SnGe9 [Imm2], +1.6% uniaxial strain along [001] by PBEsol -> unit cell dimension a 4.053 Å, cell length b 20.29 Å, c-axis length 5.854 Å, volumetric mass density 5.330 g/cm^3, mean nearest-neighbor separation 2.477 Å, d_min(Ge–first shell) 2.460 Å
rock-salt InN by PBE -> unit cell dimension a 4.700 Å, volumetric mass density 8.243 g/cm^3, mean nearest-neighbor separation 2.350 Å [experiment: InN (P63mc): density 6.81 g/cm³ (298 K)]